First-principles data

TaMoS$_{3}$Se (P3m1, #156), ε$_{biax}$ = +3% in the (0001) plane | PBE+D3(BJ) | unit-cell edge length a 3.357 Å | unit-cell edge length c 12.02 Å | theoretical density 6.397 g/cm³ | mean nearest-neighbour distance 2.478 Å | d$_{min}$(Ta–first shell) 2.480 Å | longest Ta bond length in the first coordination shell 2.482 Å
Li$_{5}$Fe$_{2}$Ni$_{5}$O$_{12}$ (C2, #5) | PBE+U | total magnetic moment per atom 0.7 Bohr magnetons per atom